{"formula": "RaCd2Sb2", "sg": "P-3m1", "xc": "GGA-PBEsol", "remark": "without LO-TO splitting", "highest zone-center phonon [cm-1]": 136}